MS2 predicts that the ordered In0.5Ga0.5Te (11-20) surface [R-3m, No. 166] (slab thickness = 6.3 Å) has a density of states within about 0.2 eV of the Fermi level of 0.270 states/eV per atom. DFT-LDA gives the Cu_Ti (q = 0) defect in TiCuAl [P3m1, No. 156] (vs. pure elements, 27 atoms/cell) (remark: doubtful: it includes the strain energy of another functional's geometry) a formation energy of 0.41 eV.